CaSr5O6 [#12]
functional: DFT-HSE06
average distance from Sr to its 6 nearest neighbors: 2.568 Å

Y2PTe [R3m], S substituting for P, 25% S
functional: LDA (VWN)
DOS within ~0.4 eV of E_F: 0.427 states/eV per atom

Co2FeMn [#119], neutral Mn monovacancy, 32-atom cell
functional: DFT-HSE06
maximum site-projected spin moment: 3.698 Bohr magnetons

Cu2MgSe2 [#166]
functional: DFT-r2SCAN
conduction-band effective mass: 0.09 mₑ

AlIrMo4Nb2 [#6], neutral Nb monovacancy (site 1 of 2), 32-atom cell
functional: DFT-HSE06
DOS within ~0.4 eV of E_F: 0.710 states/eV per atom

ZrNb2CN2 [P-3m1], Ta substituting for Zr, 1 in 4
functional: DFT-r2SCAN
DOS within ~0.4 eV of E_F: 0.395 states/eV per atom

FeBi2SnO6 [P21/c], (010) surface, 9.0 Å film
functional: DFT-PBEsol
IP: 4.33 eV

K2AsHF6 [#1], neutral F monovacancy (site 5 of 6), 30-atom cell
functional: DFT-HSE06
remark: doubtful
maximum site-projected spin moment: 0.207 Bohr magnetons

Ag8In [I4/mmm], (001) surface, 8.3 Å film
functional: DFT-r2SCAN
mean nearest-neighbor separation: 2.871 Å
slab thickness between the outermost nuclei: 6.739 Å
minimum interatomic distance: 2.859 Å

zinc blende silicon carbide, Li substituting for Si, 1 in 27
functional: DFT-r2SCAN
remark: doubtful: two programs disagree under PBEsol
M_tot per cell: 3 Bohr magnetons

GaHg2CuTe4 [#121]
functional: WC
theoretical gap between the highest occupied and lowest unoccupied levels: 0.000 eV

ZnBeSi2As4 [#82]
functional: HSEsol
theoretical largest energy gap near the Fermi level: 1.706 eV
theoretical gap between the highest occupied and lowest unoccupied levels: 1.706 eV

(100)-oriented CrLiKO4 surface [#82], 13.8 Å film
functional: r2SCAN+rVV10
IP: 6.85 eV

monoclinic Nb6C5 [#12], Ta substituting for Nb (site 1 of 2), 1 in 18
functional: DFT-HSE06
DOS within ~0.4 eV of E_F: 0.281 states/eV per atom

ScPd6Ga2 [C2/m], (110) surface, 7.7 Å film
functional: vdW-DF-cx
E_vac − E_F: 4.52 eV

(010)-oriented AlRu3NbTi surface [#38], 8.6 Å film
functional: rMS-RPBEl
E_vac − E_F: 4.45 eV